DFT results

At the r²SCAN level, a Zn atom (bonded to 5 O; 2.53 Å from the defect) at interstitial H (charge -1; as H on metal; nearest metals In at 1.8 Å, In at 2.0 Å, Zn at 2.5 Å, Zn at 2.7 Å and In at 2.9 Å) in amorphous phase of In-Ga-Zn-O with 5:1:3 cation stoichiometry (remark: such values missed their lab check; a learned potential made the glass; usually not the lowest form at this charge) shows a quadrupole coupling C_Q of ⁶⁷Zn of -12.9 MHz and a field-gradient asymmetry η of 0.53.

At the DD-r2SCAN level, a defect pair of a C-on-Si substitution and a Zr-on-Si substitution (C_{Si}–Zr_{Si}) in alpha-quartz SiO2 (P3_221, trigonal) (minimum-energy configuration at every charge state) (remark: the supercell may bias an open shell's anisotropy; not checked against measurements) shows a slope of the formation energy with tensile biaxial strain in the (001) plane (charge +1, Fermi level at the valence band top) of -96 meV/%, a slope of the formation energy with tensile strain under uniaxial stress along [100] (charge +1, Fermi level at the valence band top, minimum over orientations) of -52 meV/% and a slope of the formation energy with tensile strain under uniaxial stress along [100] (charge +1, Fermi level at the valence band top, maximum over orientations) of -22 meV/%.

According to PBEsol on r2SCAN geometries, a Cr-on-Ta substitution (Cr_{Ta}) in Ta2C (P-3m1, trigonal) (remark: not checked against measurements) has a solution energy (against bulk Cr and bulk Ta) of 1.45 eV.

According to r2SCAN+rVV10, the etch step NF3(g) → 3 F (each on 1 Al) + N (on 1 Al and 1 N), with the surface's Al-N formed, and Al-N, Al-N and Al-N parted (NF3 breaking its N-F bond) on bare AlN(10-10) (0.93 nm² cell) (remark: not checked against measurements; crowded by its periodic images) has an adsorption energy before reaction (negative if bound) of -0.55 eV and a reaction energy (from the separated reactants to the product) of -10.58 eV.

According to HSE, a defect pair of a N-on-O substitution and a N-on-O substitution (N_{O}–N_{O}) in MgO (charge +1, spin 1/2, about D2h symmetry, nucleus: Mg with 5 O at 2.07 to 2.12 Å and 1 N at 2.25 Å, 2.25 Å from the atom with the most spin, mean of 4 alike) (remark: this charge is never the stable one; the isotropic part lacks core polarization) has an isotropic ²⁵Mg hyperfine coupling a of -8.07 MHz and an axial ²⁵Mg hyperfine coupling b (A∥ = a + 2b) of -1.14 MHz.

At the HSE06 ΔSCF on r2SCAN+rVV10 geometries level, an N atom (in a molecule with no bond to the surface; bonded to H, C and Si; one of 2 alike) of intact adsorbed SiH2(NHtBu)2 on β-Si3N4 (0001) facet functionalized with NH2 at 6.0/nm² and NH at 6.0/nm² (adsorbate coverage of 0.67 per nm²) (remark: its lab check passed, but had no case like this) shows a core-level N 1s binding energy (from the vacuum level of the adsorbate-free surface, calibrated to one measured line) of 402.20 eV and a core-level N 1s binding-energy shift (relative to the substrate's own line) of 1.76 eV.

According to TASK, interstitial H near the interface of ZrO2/SiO2 on Si(001) (1.4 Å into the amorphous SiO2 from interface 2, the first interface of SiO2 with ZrO2, bonded to 1 O at charge +1, bonded to 3 Zr at charge -1) (remark: one site in one model; its depth differs with its charge; the same calculation in HSE06 missed its lab check) has a transition level above valence band of Si (+1/-1) of 0.51 eV.

According to r2SCAN with semicore states, a Ga atom (bonded to 4 O at 1.82 to 1.89 Å) in amorphous phase of In-Ga-Zn-O with 2:3:1 cation stoichiometry (sample 4, generated by quenching, no defect introduced) (remark: such values missed their lab check; a learned potential made the glass) has a quadrupole coupling C_Q of ⁷¹Ga of 14.2 MHz.

According to HSE, a Ba-on-Zr substitution (Ba_{Zr}) in monoclinic ZrO2 (P2_1/c, monoclinic) (total magnetic moment 2 μB for q = +2 and 1 μB for q = +1) (remark: the same atoms are lower as another defect; the carrier changes its orbital on the way; the host also self-traps holes; from an extrapolated curve; such barriers missed their lab check, and real ones can be far lower) has a classical capture barrier from the configuration-coordinate curves (hole capture at charge +1) of 0.10 eV and a Marcus capture barrier (hole capture at charge +1) of 0.11 eV.

According to LDA on r2SCAN+rVV10 geometries, the TiN/Al0.67Sc0.33N/TiN stack in short circuit ((0001)-oriented wurtzite film, Ti-terminated (111) electrodes) (8 cation planes thick, ordered alloy with zigzag chains of the rarer cation, rock-salt TiN strained to fit the film, single domain, with Y in place of all the outermost cations at its top interface) (remark: not checked against measurements; the electrode is strained by up to 5.6%; an interface reacted; carriers spilled into the film in r2SCAN+rVV10, so barriers and fields reflect a pinned band edge, not the interface; such voltages were far off in lab checks, mostly with the wrong sign) has a built-in voltage (top electron barrier minus bottom, at zero displacement field) of -0.97 V.

At the HISS level, a defect pair of a Si-on-Al substitution and interstitial H (Si_{Al}–H_{i}) in alpha-Al2O3 (R-3c, rhombohedral) (total magnetic moment 0 μB for q = +2 and 1 μB for q = +1) (remark: it has rearranged away from the named sites; one charge is never the lowest (negative U); the pair isn't bound at some charges; from an extrapolated curve; such values missed their lab check) shows a relaxation energy (charge +1, from the geometry of charge +2) of 4.60 eV.

At the r2SCAN+rVV10 level, the reaction O-H* + O-Ti(OH)3* → (O)2Ti(OH)2* + H2O (condensation; following O-H* + TiCl4 → O-TiCl3* + HCl and then O-TiCl3* + H2O → O-TiCl2(OH)* + HCl and then O-TiCl2(OH)* + H2O → O-TiCl(OH)2* + HCl and then O-TiCl(OH)2* + H2O → O-Ti(OH)3* + HCl; the grafted Ti is bonded to two O of the surface) on hydroxylated anatase TiO2(001) surface with a terminal OH density of 4.7 nm⁻² (periodic surface cell, 1.28 nm²) (remark: not checked against measurements) shows an activation barrier of 0.41 eV and a reverse barrier (from the adsorbed products) of 0.08 eV.